| Crystal | Symmetry | Case | Functional | Cleavage energy [J m-2] |
|---|---|---|---|---|
| ReSTe | P-1 | isolated sheet, thickness 1 layer | PET-MAD-S 1.6+D3(BJ) (machine-learned potential) | 0.3 |